DFT results

When the reaction Hf(NH3)Cl2* → HfCl2* + NH3* on Hf/N-terminated HfN(100) is calculated with rev-vdW-DF2 (remark: the program warned about an electronic state), the d(Hf–N) at the transition state for the bond being cleaved is 2.88 angstrom, the abs(ν_imag) at the TS, rigid slab is 165 cm^-1, the net adsorbate charge at the transition state from Bader analysis is -0.27 e and the E_ZPE(TS) − E_ZPE(IS) is -0.05 eV.

We ran LAK on r2SCAN geometries on an O atom (bonded to 3 In; 3.41 Å from the defect) at interstitial H (charge -1; as a hydroxyl; nearest metals Ga at 2.4 Å, In at 2.6 Å, In at 2.7 Å, In at 2.8 Å and In at 3.2 Å) in In-Ga-Zn oxide (amorphous, 4:1:1 metal atomic ratio) (remark: such values missed their lab check; a learned potential made the glass; metals trap two of the electrons, and in HSE06 such forms are almost never as stable as charge +1; includes a lasting rearrangement of the glass) and found that its ¹⁷O quadrupolar coupling constant C_Q is 3.80 MHz.

When an isolated system of one neutral cobalt atom and one neutral tungsten atom (lowest electronic state found, relative to the separate atoms) is calculated with scalar-relativistic PBE0 (remark: not checked against measurements; lacks spin-orbit coupling, which matters here), the interatomic potential at 1.6 Å is 3.362 eV, the interatomic potential at 1.8 Å is 0.357 eV and the interatomic potential at 2 Å is -0.690 eV.

When N migration by the vacancy mechanism in monoclinic HfO2 (P21/c) (path: the lowest for long-range travel along one line, on O's site, paired with a vacancy of O, charge -1) is calculated with HSE (remark: not checked against measurements), the migration energy barrier is 3.44 eV.

We ran CCSD(T)//ωB97X-D3(BJ) on the electron-attachment-induced cleavage of vapor-phase BClI2 into neutral BClI and the atomic iodine anion (remark: not checked against measurements) and found that its thermodynamic threshold energy at 0 K is 0.36 eV.

We ran rev-vdW-DF2 on Mo(NH2)(CO)4 adsorbed on Mo/N-terminated β-Mo2N(001) (remark: this method missed its lab check) and found that its formation energy with Mo(s), CH4(g), H2O(g), NH3(g) and H2(g) as reference species is 3.65 eV.

When a free-standing (001) slab, 1.07 nm thick, of TiSi2 (Fddd) (with a the shortest axis and c the longest, 5 atomic layers, with 5.1 N atoms/nm² adsorbed in an ordered layer on the top face) is calculated with r²SCAN (remark: this method missed its lab check on elements' work functions), the average work function of the top and bottom surfaces is 4.01 eV.

When ScPdSn (P-62c) (r2SCAN structure) is calculated with r2SCAN + Boltzmann transport with a constant mean free path (remark: this method missed its lab check; a component's sign depends on the scattering that is assumed; the bands' parts of the mean Hall coefficient nearly cancel, so unequal scattering could change even its sign; so anisotropic that a polycrystal's value can lie far from the mean), the ordinary Hall coefficient for B ∥ a and ωcτ ≪ 1 at 295 K (RH < 0 for electrons) is 3.35 ×10⁻¹⁰ m³/C, the 295 K low-field ordinary Hall coefficient (B along c, electrons negative, holes positive) is -0.515 ×10⁻¹⁰ m³/C and the low-field ordinary Hall constant at 295 K, averaged over field directions (positive if hole-like) is 2.06 ×10⁻¹⁰ m³/C.

We ran rev-vdW-DF2 on SiH2N(CH3)2 adsorbed on W(110) and found that its sum of net atomic Bader charges over the adsorbate is -0.43 e, its adsorbate-induced work function change, one adsorbate per 1.14 nm² is -0.65 eV and its largest harmonic frequency of the adsorbed species is 2984 cm^-1.

When NbN (P-6m2) is calculated with RPBE on rescaled r2SCAN geometries, the formation energy is -0.97 eV/atom. In experiments on NbN (phase not stated), the formation enthalpy is -59 kcal/mol (298 K).

When the reaction CH3C(CH3)O* + O* → CH3C(CH2)O* + OH* on the Cu(111) surface is calculated with harmonic transition-state theory on rev-vdW-DF2 (remark: this method missed its lab check on barriers), the log10 of the reverse rate coefficient in s⁻¹ per surface site at 300 °C, for unit coverages of the reacting species is 10.2.

We ran DD-PBE0 on HSE06 geometries on the (F(O)–Vac(O)) defect complex in monoclinic ZrO2 (P21/c) (charge 0, spin 1/2, on the O site with 4 Zr at a mean 2.21 Å and the O site with 3 Zr at a mean 2.09 Å, about C1 symmetry, nucleus: Zr with 6 O at 2.06 to 2.26 Å, 3.34 Å from the atom with the most spin) (remark: not checked against measurements) and found that its ⁹¹Zr quadrupole coupling constant CQ is -33.4 MHz.

When a Ga atom (bonded to 4 O; 3.68 Å from the defect) at an O vacancy holding one H (charge -1; as H on metal; the missing O was bonded to 1 In, 1 Ga and 1 Zn; nearest metals Zn at 1.6 Å, Ga at 2.1 Å, In at 2.7 Å, In at 3.6 Å and In at 3.7 Å) in amorphous InGaZnO4 of low density (5.24 g/cm³) is calculated with LAK on r2SCAN geometries (remark: such values missed their lab check; a learned potential made the glass; metals trap two of the electrons, and in HSE06 such forms are almost never as stable as charge +1; includes a lasting rearrangement of the glass), the NQCC C_Q for Ga-71 is 13.6 MHz.

We ran ωB97M-V/SMD//B3LYP-D4 on the first transition state in the aqueous cleavage of the Si-Si bond of Si(SiH3)(OH)2-SiH3 (a cluster model of silicon) by water (helped by F⁻) (3 further explicit waters, etchant at 1 mol/L, associative path; at this point: Si-O forms and H transfer) and found that its Si(central)–Si(leaving) Wiberg index is 0.92, its central Si atomic charge (IAO) is 1.08 e, its leaving Si atom charge (IAO) is 0.31 e and its Wiberg bond index (WBI) for the incipient Si–O bond is 0.30.

We ran optB88-vdW//rev-vdW-DF2 on the loss of one O atom from adsorbed CO2 to the Mo(111) surface, leaving CO* and O* (remark: the same calculation in rev-vdW-DF2 missed its lab check) and found that its forward barrier Ea,fwd, referenced to the adsorbed reactant is 0.66 eV and its saddle-point energy with respect to the gaseous reactant is -1.37 eV.

When the [3-31] step on the (110) surface of WSi2 (C11b structure, unreconstructed, one layer high, from the vicinal (4 3 -3) surface with terraces 7.9 Å wide, mean over the Si atoms with 9 neighbours within 3.13 Å) is calculated with GGA-PBEsol, the outward displacement from the bulk position normal to the vicinal surface is 0.16 angstrom and the mean bond-length relaxation (d − d_bulk)/d_bulk is 1.1 %.

We ran LC-ωPBE on a Si•(Si₂Ge) dangling bond near the HfO2/SiO2/Si0.75Ge0.25(001) interface with the Si0.75Ge0.25 held to the Si in-plane lattice (0.4 Å into the Si0.75Ge0.25 from interface 1, the upper (001) face of Si0.75Ge0.25 against SiO2, total charge 0, reaction: Si• + H2 → Si-H + H) (remark: one path at one site in one model; the released atom ends up bonded, not free; the same calculation in HSE06 missed its lab check) and found that its EIS relative to neutral DB + H2(g) is -0.19 eV, its transition-state energy relative to the isolated neutral dangling bond and gas-phase H2 is 1.05 eV and its reaction energy ΔEr with non-interacting reactants and non-interacting products is 0.93 eV.

We ran HSE on NiTaAs (Pnma) (r2SCAN structure, axes b < a < c) and found that its ballistic-limit conductance per cross-sectional area, current crossing the (001) plane is 0.134 ×10¹⁵ S/m², its ballistic-limit conductance per cross-sectional area, current crossing the (100) plane is 0.141 ×10¹⁵ S/m², its ballistic-limit conductance per cross-sectional area, current crossing the (010) plane is 0.137 ×10¹⁵ S/m², its ballistic-limit conductance per cross-sectional area, current crossing the (110) plane is 0.139 ×10¹⁵ S/m², its ballistic-limit conductance per cross-sectional area, current crossing the (101) plane is 0.143 ×10¹⁵ S/m² and its ballistic-limit conductance per cross-sectional area, current crossing the (011) plane is 0.136 ×10¹⁵ S/m².

When gaseous AuCl (name: gold monochloride) is calculated with ωB97M-V without VV10//ωB97X-D3(BJ) (remark: not checked against measurements), the static electronic polarizability (αxx + αyy + αzz)/3 is 6.71 Å3.

When (Lu, Ta) co-doped monoclinic Hf0.5Zr0.5O2 (P21/c) with 12.5% Lu and 12.5% Ta on the cation sites (stress-free, one quasi-random Hf12Zr12Lu4Ta4O64 cell) is calculated with GGA-PBEsol (remark: not checked against measurements), the pseudocubic lattice parameter, shortest axis is 5.112 angstrom, the intermediate pseudocubic lattice constant is 5.199 angstrom and the longest cell edge in the pseudocubic setting is 5.280 angstrom.

When substitutional Ag on the W site in freestanding 2H-WSe2 monolayer is calculated with rev-vdW-DF2 (remark: a lower bound, as the guest's own compounds aren't counted; not checked against measurements), the E_form of the neutral defect, W-rich, Ag reference: fcc bulk is 5.26 eV and the E_form of the neutral defect, Se-rich, Ag reference: fcc bulk is 3.78 eV.

When a V atom occupying the molybdenum site next to adsorbed atomic hydrogen in a single 2H-MoSe2 layer in vacuum is calculated with rev-vdW-DF2 (remark: the same atoms are lower as another defect; not checked against measurements), the complex binding energy (energy released on pairing) for neutral defects is 1.25 eV.

We ran ωB97M-V//r2SCAN+rVV10 with a CCSD(T) cluster correction on the reaction SnH3* → SnH* + H2(g) (elimination from an adsorbed fragment; the group's H leaves with one of its own H atoms) at two bonded surface atoms (Ge-SnH3 and Ge-H) on H/Si(110) surface, H-covered everywhere but the reaction site (1.25 nm² cell) (remark: not checked against measurements; the surface rearranged as it relaxed) and found that its ΔE_rxn (separated products) is 0.60 eV, its reaction energy ΔE before by-product desorption, products adsorbed is 0.53 eV and its E_des (product) is 0.06 eV.

We ran PBE0-D3(BJ) on gaseous GaMe and found that its permanent dipole moment is 0.37 D, its HOMO eigenvalue is -5.67 eV, its calculated E_gap (HOMO-LUMO) is 4.37 eV, its zero-point energy (ZPE) is 87.7 kJ mol⁻¹, its molar entropy under standard conditions of pressure, 298 K is 251 J/(mol K) and its harmonic wavenumber of the strongest infrared band is 486 cm^-1.

We ran rev-vdW-DF2 on the reaction Ru(EtCp)(dmpd)* + O* → Ru(CH3C(CH)CHC(CH2)CH3)(EtCp)* + OH* on Ru(0001) (dmpd: 2,4-dimethylpentadienyl) (remark: this method missed its lab check; an adsorbed state has a lower form, perhaps behind a barrier) and found that its reaction barrier referenced to the separately adsorbed reactants is 1.08 eV.

We ran r2SCAN-D4//ωB97X-D3(BJ) on the gas-phase electron-impact dissociative ionization Ir(CO)(N2) + e⁻ → CO⁺ + Ir(N2) + 2e⁻ (remark: not checked against measurements) and found that its thermodynamic threshold energy at 0 K is 16.95 eV.

We ran r²SCAN on an In atom (bonded to 5 O; 3.74 Å from the defect) at interstitial H (charge -1; as a hydroxyl; nearest metals Zn at 2.7 Å, In at 2.8 Å, In at 2.8 Å, In at 2.8 Å and Zn at 2.9 Å) in In-Ga-Zn oxide (amorphous, 5:1:3 metal atomic ratio) (remark: not checked against measurements; a learned potential made the glass; it may ionize in a larger cell; metals trap two of the electrons, and in HSE06 such forms are almost never as stable as charge +1; includes a lasting rearrangement of the glass; without the cell's charged background, about 0.2 eV higher per unit of positive charge; with the core hole its sign may differ) and found that its initial-state In 1s core-level binding energy shift relative to the In average in the defect-free film is 0.09 eV and its initial-state ΔBE(In 1s) vs. the same atom without the defect is -0.01 eV.

When substitutional Se on the P sublattice at an anti-phase boundary on (110) in GaP (F-43m) (after sliding sideways from the ideal structure, charge +1) is calculated with r2SCAN (VASP), the Q_Bader(Se), site nearest the fault plane is -0.6 e, the minimum Se–P separation for the site nearest the fault plane is 2.330 angstrom, the off-center displacement of Se at the site closest to the fault plane is 0.01 angstrom, the Q_Bader(Se), far from the fault is -0.7 e, the distance from Se to its nearest Ga neighbor in the bulk-like region far from the fault is 2.528 angstrom and the off-site shift Δr(Se) at a site remote from the fault is 0.00 angstrom.

We ran r2SCAN-D4//ωB97X-D3(BJ) on the gas-phase dissociative electron attachment e⁻ + Mg(NEt2)(OH) → Mg(NEt2) + OH⁻ (remark: not checked against measurements) and found that its thermodynamic threshold energy at 0 K is 2.91 eV.

When an N atom (in C16H41N4Nb; bonded to 2 C and Nb) of reacted Nb(NtBu)(NEt2)3 (turned into C16H41N4Nb (with H2 from the slab, on O)) on hydroxylated α-cristobalite SiO2(101) (single silanols, 4.9 OH/nm²) (coverage 0.61 per nm²) is calculated with r2SCAN on r2SCAN+rVV10 geometries (remark: other products may be lower), the ground-state Bader charge of N is -1.21 e, the final-state Bader charge of N, including the core-hole charge is -1.18 e and the gain in QTAIM electron population of the adsorbate due to the core hole (exaggerates the charge transfer) is 0.15.

When the gas-phase reaction Li(dmap) → Li + dmap (dmap: 1-dimethylamino-2-propoxo) is calculated with ωB97M(2)//PBE0-D3(BJ) (remark: not checked against measurements), the bond-breaking enthalpy at 298 K is 415.4 kJ mol⁻¹.

When an isolated pair of neutral O and I atoms (lowest electronic state found, relative to the separate atoms) is calculated with scalar-relativistic Hartree-Fock (remark: not checked against measurements), the interatomic potential at 0.5 Å is 863.1 eV, the interatomic potential at 0.6 Å is 490.5 eV, the interatomic potential at 0.7 Å is 296.8 eV, the interatomic potential at 0.8 Å is 188.3 eV, the interatomic potential at 0.9 Å is 121.0 eV and the interatomic potential at 1 Å is 74.43 eV.